V_O near the m-HfO₂(001)/a-SiO₂ interface, 6.2 Å into the a-SiO₂ from interface 1
functional: HSE06
remark: one site in one model; includes a wider rearrangement of the stack; this method missed its lab check
transition level above valence band of monoclinic HfO2 (+2/0): 3.73 eV